Simulation summary

aminated monoclinic HfO2(001), with 3.8 bridging NH2 and 3.8 bridging OH per nm², then modified (added HF: 5.7 per nm²), recoil ejection of F from the surface, F recoil perpendicular to and away from the surface, site 2.32 Å below the outermost atom, 1 F–Hf surface bond, cell area 1.06 nm², 0 K; r²SCAN+rVV10 on r²SCAN geometries (remark: not checked against measurements); ΔE for removal of neutral F to infinity (all atoms frozen): 7.39 eV